First-principles data

Ca2Co2N3 (space group C2/m) by DFT-LDA -> near-Fermi-level density of states (DOS, window half-width ≈ 0.2 eV) 0.797 states/eV per atom, highest spin moment of any atom 0.000 μ_B
In2AlP2As (space group I4/mmm) by DFT (r2SCAN) -> heat of formation -0.14 eV atom⁻¹
NbMoCu2Al4 (space group C2) by r2SCAN+SOC (remark: doubtful: it includes the strain energy of another functional's geometry) -> heat of formation -0.19 eV atom⁻¹
GeSi4 (space group I41/amd) by hybrid DFT (HSE06) -> calculated E_g^dir 1.012 eV, Hill shear modulus 66.53 GPa, Hill Young's modulus E_H 161.2 GPa, second-order elastic constant C11 190.2 GPa, second-order elastic constant C12 30.82 GPa, second-order elastic constant C13 59.05 GPa; vs measured: Si0.8Ge0.2 (alloy, Fd-3m): Young's modulus = 141 GPa (polycrystal, n-type, spark plasma sintered, nanoindentation)
C2HCl5 (space group Pnma), 0.5 GPa by r2SCAN+D4 -> cell volume per atom 20.3 Å^3/atom
Mg3PN3 (space group P63/mmc) by PET-OMat-S (machine-learned potential) -> Hill shear modulus 55.97 GPa, Hill Young's modulus E_H 138.9 GPa, second-order elastic constant C11 139.9 GPa, second-order elastic constant C12 61.09 GPa, second-order elastic constant C13 57.85 GPa, second-order elastic constant C33 173.1 GPa
ZnTiGa2 (space group P4/mmm) by DFT (PBEsol) -> Debye temperature from elastic wave velocities 436.6 K
NiPdIn2 (space group Pmm2), ε_biax = +0.5% in the (001) plane by DFT (PBEsol) -> near-Fermi-level density of states (DOS, window half-width ≈ 0.4 eV) 0.421 states/eV per atom, total energy per atom referenced to zero strain 0.515 meV atom⁻¹, avg. in-plane stress (+ = tension) 0.946 GPa